We ran B3LYP on carbon diselenide (CSe$_{2}$) (P4$_{2}$/mnm, tetragonal) (remark: doubtful: it includes the strain energy of another functional's geometry) and found that its relative total energy (Pnma phase taken as zero) is 2.93 meV atom⁻¹.